Computed values

When a Si vacancy with added 2 H near the interface of SiO2 on the polar faces of 4H-SiC (0.7 Å into the 4H-SiC from interface 1, the Si face, (0001), of 4H-SiC against SiO2) is calculated with HSE06 (remark: one site in one model), the net spin moment (charge state -2) is 0.00 μB.